amorphous HfSiO4, Fe on Hf's site
functional: HSE
remark: this method missed its lab check; a learned potential made the glass; only 3 of 6 sites gave a value
site-to-site standard deviation of the vertical transition level (-1 → 0) relative to the valence band maximum: 0.05 eV

amorphous Ta16.5Ti11Hf3.1O69.4
functional: r²SCAN+rVV10
remark: a learned potential made the glass
high-frequency relative permittivity (ε_∞): 4.71
static dielectric constant (electronic + ionic): 23.2